DFT results

crystal, case, functional, remark, result
non-crystalline Si3N4 with 4.3 surface NH2 and 4.3 surface NH per square nanometer, "reaction [C5H7O2]* + Hf(OtBu)4 → OtBu* + [C5H7O2]Hf(OtBu)3 (Hf(OtBu)4 = tetrakis(tert-butoxo)hafnium) at a full inhibitor layer of acetylacetone (enol) (bound by Hacac + NH2* → C5H7O2* + NH3; 3.4 per nm²), less one molecule per cell,, 1.16 nm² surface unit cell, gas-phase pressure of 10 Pa", transition-state theory on rev-vdW-DF2//r2SCAN+rVV10, "not checked against measurements; crowded by its periodic images; from a constrained structure, not a true saddle; its edge-sharing tetrahedra may be unusually reactive; one patch of a glass that a learned potential made; the slab has a lower form; with estimated vibrations", "log k (base 10, k in s⁻¹) for the surface reaction from the adsorbed state at 250 °C -35.3"
amorphous Al2O3 with 7.2 OH/nm², "reaction MoCl5 → MoCl4* + Cl* at a full inhibitor layer of ethanethiol (bound by EtSH + OH* → C2H5S* + H2O; 4.5 per nm²), 1.11 nm² surface unit cell, gas-phase pressure of 10 Pa", transition-state theory on rev-vdW-DF2//r2SCAN+rVV10, "not checked against measurements; from a constrained structure, not a true saddle; one patch of a glass that a learned potential made; the slab has a lower form; with estimated vibrations", "log k (base 10, k in s⁻¹) for the surface reaction from the adsorbed state at 400 °C -3.8"
amorphous SiO2 with 4.1 OH/nm², "reaction O-[C5H15N2Si]* + MoO2Cl2 → O-MoOCl2(O[C5H15N2Si])* at a full inhibitor layer of tris(dimethylamino)(methyl)silane (bound by SiMe(NMe2)3 + H* → SiC5H15N2* + C2H7N; 1.4 per nm²), 1.45 nm² surface unit cell, gas-phase pressure of 10 Pa", transition-state theory on optB88-vdW//r2SCAN+rVV10, not checked against measurements; a higher saddle may lie on the way; an unconfirmed saddle; one patch of a glass that a learned potential made; other bonds change too; the slab has a lower form; with estimated vibrations, "log k (base 10, k in s⁻¹) for the surface reaction from the adsorbed state at 400 °C 8.2"
amorphous HfO2 with 6.7 OH/nm², "reaction [I]* + HfCp(NMe2)3 → NMe2* + [I]Hf(C5H5)(NMe2)2 (HfCp(NMe2)3 = (cyclopentadienyl)tris(dimethylamido)hafnium) at a full inhibitor layer of iodoethane (bound by EtI → C2H5* + I*; 1.7 per nm²), 1.19 nm² surface unit cell, gas-phase pressure of 10 Pa", transition-state theory on ωB97M-V//r2SCAN+rVV10, "not checked against measurements; from a constrained structure, not a true saddle; one patch of a glass that a learned potential made; with estimated vibrations", "log k (base 10, k in s⁻¹) for the surface reaction from the adsorbed state at 250 °C -2.4"
W(110) (clean surface), "reaction Hf(NMe2)4 → Hf(NMe2)3* + NMe2* (Hf(NMe2)4 = tetrakis(dimethylamido)hafnium) at a full inhibitor layer of methanethiol (bound by MeSH → CH3S* + ½ H2; 8.1 per nm²), less one molecule per cell,, 1.48 nm² surface unit cell, gas-phase pressure of 10 Pa", transition-state theory on optB88-vdW//r2SCAN+rVV10, "not checked against measurements; a higher saddle may lie on the way; an unconfirmed saddle; the inhibitors move aside, over an unknown barrier; the reference layer relaxed to a lower form; with estimated vibrations", "log k (base 10, k in s⁻¹) for the surface reaction from the adsorbed state at 250 °C -27.4"